With DFT (r2SCAN), we obtain for orthorhombic ZrNiIn (No. 51) an imaginary part of the interband dielectric function at 0.5 eV of 31, an imaginary part of the interband dielectric function at 0.75 eV of 36, an imaginary part of the interband dielectric function at 1 eV of 28, an imaginary part of the interband dielectric function at 1.25 eV of 29, an imaginary part of the interband dielectric function at 1.5 eV of 29 and an imaginary part of the interband dielectric function at 2 eV of 24.
Calculations on orthorhombic SrLaAu3 (No. 63) with DFT (r2SCAN) yield an imaginary part of the interband dielectric function at 3 eV of 6.7 and an imaginary part of the interband dielectric function at 5 eV of 6.0.